Simulation summary

According to r²SCAN, CoB(121) (Cmcm) has a work function Φ of 4.95 eV. At the r²SCAN level, Ti3Ru6AlSi2(13-3) (C2/m) shows a work function Φ of 4.45 eV. According to r²SCAN, Hf12Re5Os4Au5(100) (Cmmm) has a work function Φ of 4.88 eV. At the r²SCAN level, WCoB(112) (Pnma) (no spin) shows a work function Φ of 4.89 eV. According to r2SCAN+rVV10, Ba6RuSn2(111) (Fm-3m) has a work function Φ of 2.65 eV. According to r²SCAN, NiAs-type NbS(10-11) (P6_3/mmc) has a work function Φ of 3.58 eV. According to r²SCAN, NbIn4(110) (Im-3m) has a work function Φ of 4.05 eV. At the r²SCAN level, Ti2TcFe(113) (P4/mmm) shows a work function Φ of 3.71 eV. According to r²SCAN, KSc3Zr2S6(01-12) (P-3m1) has a work function Φ of 3.52 eV. Experiment gives Ti2O3 (R-3c) a work function of 3.9 eV (single crystal, (10-12) face, UHV cleaved). According to r²SCAN, corundum-type Ti2O3(11-20) has a work function Φ of 3.74 eV. Experimentally, NbSi2 (P6222) has a work function of 4.18 eV (298 K). According to r²SCAN, C40 NbSi2(11-22) has a work function Φ of 4.48 eV. According to r²SCAN, Tb6FeSb2(10-10) (P-62m) has a work function Φ of 3.08 eV.